First-principles data

oxygen vacancy in TiN(111)/a-HfO2/TiN(111) stack with oxygen content raised by 5.2 atoms per nm² (within the amorphous HfO2 layer, d = 9.4 Å from the electrode's outermost plane, interface 1, 4 Hf neighbours, 8.6×10¹³ cm^-2) was studied in HSE (remark: one site in one model; includes a wider rearrangement of the stack; includes a false magnetism of the electrode; far spins add noise; not checked against measurements), where its formation energy at the electrode's Fermi level (against O2 molecules) equals 4.05 eV, its scavenging energy to move this site's O into the electrode (negative if favourable) (between the electrode's inner atoms) equals 5.04 eV, its scavenging energy to move this site's O into the electrode (negative if favourable) (in a vacancy of N that the electrode already has) equals -0.36 eV and its energy to move this site's O to the nearer interface (negative if favourable) equals -1.50 eV.